crystal, space group, system, method, remark, result
VCo, Pm-3m, -, PBEsol+DMFT, -, long-time d-shell moment in the paramagnet (maximum over sites) 0.822 Bohr magnetons; largest unscreened (instantaneous) d-shell local moment 1.986 Bohr magnetons
Al3PAs2, Cmc21, "(0 1 0) slab, film 10.3 angstroms in thickness", DFT-r2SCAN, -, surface energy γ 0.8 J/m²
Mo3TiZr2N6, P312, "N-site O (ON), 1 out of 18", DFT-r2SCAN, "doubtful: the cells may differ in a second way, such as a distortion that only some of them made, so their differences needn't come from the stated change", "lattice parameter a 5.088 Å; c-axis lattice parameter 5.722 Å; doped-site bond distance d_avg, averaged over the 6 nearest neighbours 2.289 Å; per-atom volume change ΔV/V_0 0.609 %"
ScRbS2O8, P-3, "neutral vacant O site (VO) (4-fold site), 36-site supercell", DFT-HSE06, "doubtful: the cells may differ in a second way, such as a distortion that only some of them made, so their differences needn't come from the stated change", calculated maximum bandgap in the neighbourhood of the Fermi energy 5.618 eV; calculated gap between the highest occupied and lowest unoccupied levels 5.618 eV
Ti2MnTe6, C2/m, "sheet, 1 layer", TM, -, work function φ 4.8 eV
GaInB2N4, I-42m, "neutral vacant N site (VN), 32-site supercell", OFR2, "doubtful: the moment doesn't fit the electron count, so bands are partly filled on this k-mesh", cell spin magnetic moment 0.785 Bohr magnetons; highest spin magnetic moment among all atomic sites 0.129 Bohr magnetons
Ta2SnS6, P-1, -, r²SCAN+D3(BJ), -, DOS within ~0.4 eV of E_F 0.168 states/eV per atom
KNa4I5, I4/mmm, -, DFT-PBEsol, -, m_h* (harmonic average over directions) 0.872 m_0
Ga2InAs3, P1, "In-site Pb (PbIn), 1 out of 6", DFT-HSE06, doubtful: it includes the strain energy of another functional's geometry, ΔE_sub 1.8 eV
AgAuMg2, -, "(110)-oriented film, thickness ≈ 9 Å, Cu substituted for the outermost Ag", DFT-HSE06, doubtful, DOS within ~0.2 eV of E_F 0.306 states/eV per atom
Zn3BeS2Se2, R3m, "(11-20) slab, film 5.7 angstroms in thickness", HSE03, -, E_vac − E_CBM 3.4 eV
Ir2Cu2Ag2Ni, Cm, -, BLYP, -, DOS within ~0.4 eV of E_F 1.128 states/eV per atom
CuIrMg2O6, R3, "neutral vacant Cu site (VCu), 40-site supercell", PBEsol+U, -, DOS within ~0.4 eV of E_F 0.601 states/eV per atom
Cu2PuSi2, I4/mmm, "(1 0 0) slab, film 5.9 angstroms in thickness", DFT (LDA), not the ground state; doubtful: it includes the strain energy of another functional's geometry, surface energy γ 2.0 J/m²
LuRbO2, P63/mmc, "neutral Li at an interstitial site (Li(i)), 32-atom cell, μ_i = μ_i(pure element)", vdW-DF-C09, doubtful: it includes the strain energy of another functional's geometry, E_f 2.3 eV
LiNaTe, P-62m, "Te-site Bi (BiTe) (next to 6 Li and 3 Na), doped with 11.1% bismuth", DFT-r2SCAN, -, cell spin magnetic moment 1 Bohr magnetons; highest spin magnetic moment among all atomic sites 0.355 Bohr magnetons
ZrNiAuAl, -, "(10-10) film, about 11 Å thick", rev-vdW-DF2, -, DOS within ~0.2 eV of E_F 0.660 states/eV per atom
GeSiC3, Cm, "neutral vacant C site (VC) (next to 3 C), 50-site supercell", r²SCAN+SOC, -, DOS within ~0.4 eV of E_F 0.143 states/eV per atom
GaTa2C MAX phase, -, "Ta-site Pb (PbTa), 1 out of 16", MACE-MPA-0 (machine-learned potential), -, ΔE_sub 4.0 eV
Co3Si, Pm-3m, -, PBEsol+DMFT, -, long-time d-shell moment in the paramagnet (maximum over sites) 0.479 Bohr magnetons; largest unscreened (instantaneous) d-shell local moment 1.496 Bohr magnetons
dicadmium stannate, Pbam, "O-site Cl (ClO) (5-fold site), 1 out of 16", optB86b-vdW, -, calculated maximum bandgap in the neighbourhood of the Fermi energy 0.281 eV; calculated gap between the highest occupied and lowest unoccupied levels 0.000 eV
Cd3SeTe2, Cc, "Se-site I (ISe), 1 out of 6", DFT-HSE06, -, calculated maximum bandgap in the neighbourhood of the Fermi energy 1.345 eV; calculated gap between the highest occupied and lowest unoccupied levels 0.000 eV
MnFe2, Fmmm, -, WC, -, calculated band-gap energy 0.0 eV
ZnSc2Mg, P4/mmm, "neutral vacant Mg site (VMg), 32-site supercell", DFT (LDA), -, DOS within ~0.4 eV of E_F 1.031 states/eV per atom
Cs2PdI2Br4, I4/mmm, "S substituting for Br, 1 in 16", DFT-PBEsol, -, ΔE_sub 1.9 eV
InWBa2O6, Fm-3m, "neutral H at an interstitial site (H(i)), 30-atom cell, μ_i = μ_i(pure element)", DFT-r2SCAN, -, E_f 2.0 eV
Zn2HgCd2Se5, R3m, "(11-20) slab, film 4.2 angstroms in thickness", DFT-PBEsol, -, VBM depth below vacuum 5.7 eV
Sn3Ge4Se2Te5, Cm, "Ge-site Sb (SbGe) (site 1 of 4), doped with 6.25% antimony", DFT-r2SCAN, -, calculated gap between the highest occupied and lowest unoccupied levels 0.000 eV
In4P3Sb, Amm2, "Sb-site Te (TeSb), 1 out of 4", DFT (LDA), doubtful: it includes the strain energy of another functional's geometry, ΔE_sub 0.2 eV
Co5RhTi2, I4/mmm, "neutral Co-on-Ti antisite defect (CoTi), 32-atom cell, μ_i = μ_i(pure element)", MACE-MPA-0 (machine-learned potential), -, E_f 1.7 eV
Ta2RhNi8, P-1, -, BLYP, -, calculated band-gap energy 0.0 eV
GaTi7N2, Fm-3m, "N-site H (HN), 1 out of 8", DFT-PBEsol, -, ΔE_sub 3.5 eV